Computed values

| compound | space group | case | functional | remark | result |
|---|---|---|---|---|---|
| SnZnF₆ | No. 6 | (100) in-plane biaxial strain of +1% | PBE+D3(BJ) | doubtful | directionally averaged hole effective mass (harmonic mean) 8.807 m_e |
| NiCuCl₄ | No. 65 | - | PBE | - | N(E) within ~0.2 eV of EF 0.564 states/eV per atom; spin polarisation of the electronic states near the Fermi level 76.26 %; largest single-site spin moment (m_max) 1.192 μ_B |
| K2BrI | P4/mmm | +2.25% shear strain between [100] and [001] | GW (G₀W₀@PBE) | - | computed energy gap 5.05 eV |
| ordered Mg₀.₅Zn₀.₅O | No. 156 | (0001) in-plane biaxial strain of +1% | MACE-MPA-0 (machine-learned potential) | - | ΔE vs. the undeformed cell 1.595 meV atom⁻¹; average in-plane stress (tensile positive) 2.010 GPa |